Calculated properties

AlB2-type VB2 (P6/mmm), +1.6% uniaxial strain along [1-100] by r²SCAN => average DOS within approximately ±0.2 eV of the Fermi level 0.384 states/eV per atom, Fermi velocity averaged over the Fermi surface 5.064 10⁵ m/s, E(ε) − E(0) 3.798 meV per atom, σ_uniaxial (tensile > 0) 10.05 GPa
monoclinic In3GaAlP2As3 (Cm) by r²SCAN => calculated band gap 0.87 eV
monoclinic In2GaAlSe6 (Cm) by HSE06@PBE => calculated minimum vertical band gap 1.360 eV
ilmenite KSbO3 by DFT-LDA => bulk modulus B 79 GPa